Simulation summary

crystal; theory; binding energy E_b [meV/Å²]; van der Waals gap [Å]; interfacial dipole [eV]
CaFI/PtSSe van der Waals heterostructure; r²SCAN+rVV10; 11.3; 3.73; -0.108
WSe2/PbI2 van der Waals heterostructure; r²SCAN+rVV10; 11.8; 3.65; 0.0423